Calculated properties

Formula, Symmetry, Method, Result
CsSCN, No. 62, r2SCAN+rVV10, hole mass (along a) 2.0 m_e; hole mass (along c) 8.2 m_e
In3SnBi, No. 11, r2SCAN+rVV10, states at Fermi level with spin-orbit coupling 0.39 per eV per atom
Cu2NiTeO6, No. 24, r2SCAN+U, theoretical band gap 1.72 eV
Y2Ni4CuAs3, No. 115, DFT (r2SCAN), colour CIELAB (L*) 72; colour CIELAB (a*) 2; colour CIELAB (b*) 1; colour CIELAB (C*) 2
La5Pt2In, No. 140, DFT (r2SCAN), formation energy -0.85 eV per atom
KNi2O4, P-1, r2SCAN+U, formation energy -1.12 eV per atom
PaPd6In, No. 123, DFT (r2SCAN), colour CIELAB (L*) 81; colour CIELAB (a*) -1; colour CIELAB (b*) 2; colour CIELAB (C*) 2
Y6ZnSe3S2, No. 12, DFT (r2SCAN), permittivity at 633 nm (ε1) -1.5; permittivity at 633 nm (ε2) 8.2
Sr2Mg3Si4, No. 12, DFT (r2SCAN), interband ε2 (3 eV) 17; interband ε2 (5 eV) 7.0
Co3SnO8, P63mc, r2SCAN+U, electron density of states mass 11 m_e; effective density of conduction states at 300 K 9.3e+20 per cm³; distance to the next conduction band of its spin 0.00 eV; distance to the conduction bottom of the other spin 0.12 eV; hole mass 7.0 m_e; hole density of states mass 8.9 m_e
Pb2SnCl6, No. 136, r2SCAN+rVV10, distance to the next valence band 0.00 eV
Rb2UO2S2, No. 12, r2SCAN+rVV10, hole mass (at 2° from c) 3.2 m_e; hole mass (along b) 8.5 m_e; hole mass (at 2° from the normal to the bc plane) 12 m_e